DFT results

- Ni₂Pt₄GeSi₅ in Pm, no. 6: LDA (remark: doubtful: it includes the strain energy of another functional's geometry) mixing energy relative to Ni₆GeSi₅ and Pt₆GeSi₅ in the Pm structure 33.36 meV/atom
- Ni₄Pt₂GeSi₅ in Pm, no. 6: LDA (remark: doubtful: it includes the strain energy of another functional's geometry) mixing energy relative to Ni₆GeSi₅ and Pt₆GeSi₅ in the Pm structure 24.61 meV/atom